{"compound": "Hf4V3C3Cl7F", "space_group": "P3m1", "method": "r²SCAN", "density [g/cm³]": 6.03, "energy above competing phases [meV/atom]": 70, "states at Fermi level [per eV per atom]": 0.07}
{"compound": "CdMgS2", "space_group": "No. 122", "method": "r²SCAN", "density [g/cm³]": 3.48, "energy above competing phases [meV/atom]": 16, "cohesive energy [eV/atom]": 3.40}
{"compound": "HfSc3N4", "space_group": "No. 65", "system": "wavelength: 633, thickness: 10", "method": "r²SCAN", "redness a*": -1, "yellowness b*": -32, "chroma C*": 32, "share of sunlight that a flat surface absorbs [%]": 46, "transmittance of daylight through a film 10 nm thick [%]": 95, "width of the hyperbolic range of photon energy [eV]": 0.00}
{"compound": "stannite GaZn2CuSe4", "method": "r²SCAN", "lattice thermal conductivity in its best direction at 300 K by the Boltzmann equation in r2SCAN [W/(m K)]": 10.00}
{"compound": "Sc2Si2Se", "space_group": "No. 187", "system": "(10-12) facet", "method": "r²SCAN", "surface energy [J/m2]": 0.71}
{"compound": "AlNb6Ta", "space_group": "No. 166", "method": "r²SCAN", "phonon-limited resistivity at 300 K along the best direction in r2SCAN [μΩ cm]": 39.28, "ratio of the highest to the lowest resistivity by direction in r2SCAN": 1.04, "phonon-limited resistivity at 77 K by Ziman's formula in r2SCAN [μΩ cm]": 6.68, "rise of the phonon-limited resistivity with temperature at 300 K in r2SCAN [% per K]": 0.357, "Drude lifetime of the electrons at 300 K in r2SCAN [fs]": 4.3, "plasma energy in r2SCAN [eV]": 5.38}
{"compound": "BaGaON", "space_group": "Pbca", "system": "temperature: 300", "method": "Boltzmann equation in PET-MAD, on a structure that the potential relaxed and DFT didn't", "share of the lattice thermal conductivity that is tunnelling between modes at 300 K by the Boltzmann equation in a learned potential [%]": 41.66, "share of the heat-carrying phonons' scattering that is by four-phonon collisions at 300 K by the Boltzmann equation in a learned potential [%]": 10.9, "free path beyond which half of the heat is carried at 300 K by the Boltzmann equation in a learned potential [nm]": 9.6, "lattice thermal conductivity along a at 300 K by the Boltzmann equation in a learned potential [W/(m K)]": 0.97, "lattice thermal conductivity along b at 300 K by the Boltzmann equation in a learned potential [W/(m K)]": 1.11, "lattice thermal conductivity along c at 300 K by the Boltzmann equation in a learned potential [W/(m K)]": 1.42}
{"compound": "YSiHBrF3", "space_group": "No. 63", "method": "r2SCAN with independent particles and HSE06's gap, at 589 nm", "birefringence at 589 nm, if that lies below the direct gap": 0.330, "refractive index at 589 nm, if that lies below the direct gap": 1.71}
{"compound": "InY3Te6", "space_group": "No. 141", "system": "(001) facet", "method": "r²SCAN", "surface energy [J/m2]": 0.27}
{"compound": "RuAs4", "space_group": "C2/m", "method": "r2SCAN+rVV10", "density [g/cm³]": 6.88, "cohesive energy [eV/atom]": 4.04, "states at Fermi level [per eV per atom]": 0.002}
{"compound": "Sc2VMoC4", "space_group": "R-3m", "system": "(0001) surface", "method": "r²SCAN", "surface energy [J/m2]": 2.60}
{"compound": "Zn2AuInTe4", "space_group": "I-42m", "system": "temperature: 600, bands: hse06, doping: 19", "method": "r2SCAN's bands fitted to HSE06's (with spin-orbit coupling)", "band gap of the bands used, in HSE06 with spin-orbit coupling, negative for an overlap [eV]": 0.79}
{"compound": "(C2H6)(CH4)(HCl)2(PClF2)", "space_group": "No. 1", "system": "(-111) facet", "method": "r2SCAN+rVV10", "remark": "perhaps lowered by a distortion", "surface energy [J/m2]": 0.08}
{"compound": "Hg4Ga2Te6IBr", "space_group": "P1", "method": "r2SCAN+rVV10", "net magnetic moment [μB/atom]": 0.00}
{"compound": "TiGe7O16", "space_group": "No. 69", "method": "r²SCAN", "density [g/cm³]": 5.95, "energy above competing phases [meV/atom]": 15, "cohesive energy [eV/atom]": 5.21}
{"compound": "WAlO4", "space_group": "No. 12", "system": "temperature: 300, grain: 50", "method": "Boltzmann equation in PET-MAD, on a structure that the potential relaxed and DFT didn't", "mean lattice thermal conductivity at 300 K by the Boltzmann equation in a learned potential [W/(m K)]": 30.38, "lattice thermal conductivity in its best direction at 300 K by the Boltzmann equation in a learned potential [W/(m K)]": 42.45, "lattice thermal conductivity in its worst direction at 300 K by the Boltzmann equation in a learned potential [W/(m K)]": 18.63, "ratio of the best direction's lattice thermal conductivity to the worst's at 300 K by the Boltzmann equation in a learned potential": 2.28, "mean lattice thermal conductivity with one isotope of each element at 300 K by the Boltzmann equation in a learned potential [W/(m K)]": 30.68, "mean width of the phonons, as a share of their frequency, at 300 K by the Boltzmann equation in a learned potential [%]": 0.89}